Calculated properties

ωB97X-D3(BJ) gives gaseous AsPhCl2⁺ (doublet, cation of: dichloro(phenyl)arsine) a ZPE correction of 2.574 eV.